A neutral Ba vacancy in BaCuSnSb (space group P21/m) (32-atom cell) was studied in DFT-PBEsol, where its electronic DOS in a window of about ±0.4 eV centered on the Fermi energy equals 0.408 states/eV per atom.